Calculated properties

DFT (PBEsol) predicts that neutral antisite bismuth on the antimony sublattice in a sheet of SnBiSbTe4 (pure-element reservoirs, 28-atom supercell) has a defect formation energy of -0.25 eV. DFT (PBE) predicts that a neutral silicon monovacancy in B20 CoSi in P2_13 (supercell of 32 atoms, under cobalt-rich conditions) (remark: doubtful: it includes the strain energy of another functional's geometry) has a defect formation energy of 1.26 eV. DFT-LDA gives neutral antisite carbon on the boron sublattice (next to 5 B and 1 C) in B13C2 in R-3m (supercell of 30 atoms, under carbon-rich conditions) (remark: doubtful: it includes the strain energy of another functional's geometry) a defect formation energy of 0.16 eV. PET-OMat-S (machine-learned potential) predicts that neutral antisite nitrogen on the carbon sublattice in Hf4CN3 in Pm-3m (pure-element reservoirs, 32-atom supercell) has a defect formation energy of -1.39 eV. DFT (PBE) gives neutral antisite gallium on the phosphorus sublattice (next to 1 Al and 3 Ga) in InGaAlP3 in P3m1 (pure-element reservoirs, 24-atom supercell) (remark: doubtful) a defect formation energy of 2.30 eV. DFT (PBE) gives a neutral gallium monovacancy in Be3Ga in P-6m2 (supercell of 48 atoms, under beryllium-rich conditions) (remark: doubtful: it includes the strain energy of another functional's geometry) a defect formation energy of -0.62 eV. AM05 predicts that a neutral indium monovacancy (next to 1 N) in In6NP5 in P2 (pure-element reservoirs, 24-atom supercell) (remark: doubtful: it includes the strain energy of another functional's geometry) has a defect formation energy of 4.18 eV. DFT (PBE) gives a neutral nitrogen monovacancy (site 4 of 8) in GeHf5N8 in Pm (pure-element reservoirs, 28-atom supercell) (remark: doubtful: it includes the strain energy of another functional's geometry) a defect formation energy of 0.79 eV.